Simulation summary

CuSbS2 in Pnma, +5.4% shear strain between [100] and [001] | PBE+D3 | theoretical energy band gap: 0.59 eV; vs experiment: unstrained CuSbS2 (Pnma): band gap = 1.5 eV
alpha-quartz GeO2 in P3121, +1.5% uniaxial strain along [11-20] | GW (G0W0@PBE) | theoretical minimum direct band gap: 5.755 eV; vs experiment: unstrained GeO2 (hexagonal, quartz type, P3121): band gap = 6.6 eV
monoclinic Cr3Te4, no spin | optB88-vdW | electronic density of states near the Fermi level (within about 0.4 eV): 1.050 states/eV per atom
Si3C in P-4m2, +2.4% biaxial strain in the (001) plane | GFN1-xTB (tight binding) | mean atomic volume: 16.4 A^3/atom
Ag2InAl3 in Fmm2 | GGA-PBEsol | mean atomic volume: 18.3 A^3/atom
B2 RuAl in Pm-3m | r²SCAN (remark: without LO-TO splitting) | highest optical phonon frequency at Γ: 325 cm^-1
ZrNb3O8 in Pmm2 | MACE-MPA-0 (machine-learned potential) | mean atomic volume: 18.6 A^3/atom
Tl2VCS in P-6m2, spins alternating (10-11) planes | DFT-LDA | mean atomic volume: 18.7 A^3/atom
Sr2ZrO4 in Pbam, -0.5% biaxial strain in the (010) plane | rigid-ion Morse (force field) | mean atomic volume: 15.4 A^3/atom
Ga4Al2P3N3 in Pm | PET-OMat-S (machine-learned potential) | bulk modulus K: 103 GPa
Bi2CdS4 in I-42d | HSE06@PBE | theoretical energy band gap: 1.51 eV
PbGeNAs in P3m1 | PET-OMat-S (machine-learned potential) | lowest zone-center optical phonon frequency (negative if imaginary): 22.42 cm^-1
Sc4GaN5 in C2/m, +2% biaxial strain in the (100) plane | GGA-PBE | length of lattice vector a: 10.47 Å | cell length b: 3.230 Å | length of lattice vector c: 7.893 Å | calculated density: 4.596 g/cm^3 | avg. NN distance rNN: 2.226 Å | smallest first-neighbour distance of gallium: 2.229 Å
Ca2HfZrO6 in P4/mmm | r²SCAN (remark: doubtful) | directionally averaged hole effective mass (harmonic mean): 1.307 m₀
Zn2BiNbN4 in Pm, +1.5% biaxial strain in the (010) plane | PBE0@PBE | theoretical energy band gap: 2.30 eV
InAlTe3 in R-3 | PET-OMAD-S (machine-learned potential) | single-crystal elastic constant C44: 7.90 GPa | ν_VRH: 0.389 | vL (polycrystal): 3.356 km/s | transverse elastic wave velocity in the polycrystal: 1.431 km/s | Debye temperature from elastic wave velocities: 156.6 K
PdSi in F-43m | GGA-PBEsol | calculated density: 5.713 g/cm^3 | avg. NN distance rNN: 2.333 Å | length of lattice vector a: 5.387 Å | shortest Pd–X distance (X any atom): 2.333 Å; vs experiment: PdSi (MnP type, Pnma): density = 7.693 g/cm³ (X-ray density)
CsPbCl3 in R3m, +1% biaxial strain in the (0001) plane | SevenNet-l3i5 (machine-learned potential) (remark: doubtful; without LO-TO splitting) | highest optical phonon frequency at Γ: 110 cm^-1
Pb2TiSnO6 in I4mm, at 6 GPa | GGA-PBE | volume change: -13.44 %
TiSiO4 in I4_1md, on the lattice of GeSiO4 | GGA-PBE | lowest zone-center optical phonon frequency (negative if imaginary): 26.14 cm^-1 | mean high-frequency relative permittivity: 5.739 | mean long-wavelength refractive index: 2.396
ordered Si0.125Ge0.875 in Pmm2 | HSE (remark: doubtful: the step to a band edge, which was taken from another method's bands, may not hold here) | theoretical minimum direct band gap: 0.789 eV
LaYAl2O6 in I-42m | SevenNet-0 (machine-learned potential) | lowest zone-center optical phonon frequency (negative if imaginary): -117.2 cm^-1
ordered Mg0.25Zn0.75Se in Pm-3m | r²SCAN+rVV10 (remark: doubtful) | electronic density of states near the Fermi level (within about 0.2 eV): 0.136 states/eV per atom
TiMo in P4/mmm | GGA-PBEsol | total magnetic moment per atom: 0.00 Bohr magnetons per atom